formula	symmetry	theory	result
tetragonal Na11Mn2I4Cl11	I-4m2	r2SCAN+U+rVV10	formation energy -1.8 eV per atom
orthorhombic Ba2BiF	Cmce	r2SCAN meta-GGA	volume 37 Å³ per atom
triclinic Ca2CuIrO6	P-1	r2SCAN meta-GGA	density 6.15 g/cm³; energy above competing phases 56 meV/atom; cohesive energy 5.02 eV/atom
monoclinic BeHF	C2/m	r2SCAN+rVV10	calculated band gap 5.9 eV